Calculated properties

Formula; Space group; Theory; Remark; Energy of mixing from TiNb4 and TaNb4 in the I4/m structure [meV/atom]
TaTi2Nb12; I4/m; r²SCAN-L; doubtful: it includes the strain energy of another functional's geometry; 0.760